First-principles data

LiH$_{3}$As$_{2}$O$_{7}$ (P-1)
functional: r²SCAN
shear modulus μ: 9 GPa
E-modulus: 23 GPa

TaTiO$_{4}$ (I4$_{1}$md)
functional: r²SCAN+U
shear modulus μ: 102 GPa
E-modulus: 266 GPa